Calculated properties

PET-OMat-S+D3(BJ) (machine-learned potential) gives rhombohedral As1 Cd2 I1 (R3m, No. 160) a lowest Γ-point phonon frequency excluding acoustic modes (imaginary reported as negative) of 26.85 1/cm. DFT-PBE predicts that rock salt lanthanum monoarsenide has a G_Hill of 41.97 GPa, an aggregate Young's modulus Y (VRH) of 104.0 GPa, an elastic tensor component C11 of 154.3 GPa, an elastic tensor component C12 of 22.64 GPa, an elastic tensor component C44 of 30.81 GPa and a Poisson's ratio from the Hill-averaged bulk and shear moduli of 0.239. vdW-DF-cx predicts that monoclinic InTe (indium(II) telluride) (C2/m, No. 12) (under an applied pressure of 1.5 GPa) has a density of states within about 0.2 eV of the Fermi energy of 0.326 states/eV per atom and an average band velocity magnitude at E_F of 5.791 10⁵ m/s. LAK predicts that rhombohedral Hf1 P2 Zn1 (R3m, No. 160) has a formation enthalpy of -0.59 eV per atom. DFT-r2SCAN gives tetragonal strontium magnesium tungstate (+1% (001) biaxial strain) an energy relative to the unstrained structure of 1.905 meV atom⁻¹ and a half-trace of the in-plane stress tensor (compression negative) of 2.427 GPa. PET-OMat-S (machine-learned potential) gives trigonal Hf2 N4 W1 Zr1 (P-3m1, No. 164) a lowest Γ-point phonon frequency excluding acoustic modes (imaginary reported as negative) of 73.97 1/cm. DFT-PBEsol gives orthorhombic Ge1 Ir1 Pt1 Si1 (Pmn21, No. 31) an a of 3.600 Å, a cell length b of 5.487 Å, a lattice parameter c of 6.103 Å, a mass per unit volume of 13.44 g/cc and a mean NN distance of 2.434 Å. DFT-r2SCAN gives Ti2VMoN2 (Imm2) an a of 4.031 Å, a cell length b of 4.253 Å, a lattice parameter c of 8.345 Å, a mass per unit volume of 6.282 g/cc, a mean NN distance of 2.009 Å and a shortest Ti–neighbor distance in the first coordination shell of 2.016 Å.